Simulation summary

| Compound | Case | Theory | Remark | log10 of the ratio of the uptake rate on Cu(111) to that on SiO2 at 250 °C |
|---|---|---|---|---|
| pristine Cu(111) compared to a-SiO2 with a surface OH density of 4.1 per nm² | initial uptake of TaCl5 after the inhibitor (dimethylamino)trimethylsilane (100 Pa; a layer with a one-molecule gap in each cell wherever it stays), 10 Pa precursor partial pressure | transition-state theory on r2SCAN+rVV10 (no better than guessing on published processes) | this method missed its lab check on sticking probabilities; first steps on ideal surfaces, not a film's selectivity; one patch of a glass that a learned potential made; the slab has a lower form; this approach missed its lab check on selectivity | 4.4 |